Computed values

SnFe8 (I4/mmm); PET-OMat-S (machine-learned potential); C44: 114.9 GPa; Poisson's ratio (Voigt–Reuss–Hill average): 0.287; longitudinal wave speed cL in a polycrystal: 5.122 km s⁻¹; S-wave velocity of the polycrystalline material: 2.802 km s⁻¹; Debye temperature from elastic wave velocities: 405.6 K
AgAl3AsPTe2 (I212121); HISS (remark: doubtful: it includes the strain energy of another functional's geometry); mixing enthalpy with respect to P-4m2 AgAl3As2Te2 and P-4m2 AgAl3P2Te2: 0.760 meV/atom
ZnRhMg (I4mm), Cd substitutional on Mg, substituted fraction x = 1/9; r²SCAN; energy of substitution: 0.47 eV
LaAsP (P21/c), Ge substitutional on As, 25% Ge doping; HSE06; calculated HOMO-LUMO energy gap ΔEHL: 0.000 eV
Ta2Pt4Ni3, (001) film, about 8 Å thick (on the ordered crystal's own axes), with Pd for the outermost Ni; PBEsol; electronic density of states near the Fermi level (within about 0.2 eV): 0.902 states/eV per atom
CoIr3 (P-6m2), Pd substitutional on Ir (next to 12 Ir), substituted fraction x = 1/27; r²SCAN; energy of substitution: 0.24 eV
PdLi2Br6 (P-31m), neutral Br-site vacancy, 27-site supercell; LDA; total spin moment per cell: 1 Bohr magnetons; max. atomic spin moment ms: 0.389 Bohr magnetons
AuCuAg4N2Te8 (P-4); PET-MAD-S 1.6 (machine-learned potential); enthalpy of formation: 0.30 eV per atom
Y5Ir4In (P4/mmm), (110) surface, 7.1 Å film; r²SCAN; calculated energy band gap: 0.00 eV
MnLaGe (P4/nmm), neutral antisite Mn on the La sublattice, pure-element reservoirs, 24-atom supercell; PET-OMat-S (machine-learned potential); formation enthalpy: 1.95 eV
Zr3C2(11-20) surface (R-3m), film thickness 5.0 Å; r²SCAN+SOC; γ_surf: 2.68 J/m^2
Bi2AcLi2K(11-20) surface (P-3m1), film thickness 9.8 Å; PBEsol; electron affinity (EA): 2.80 eV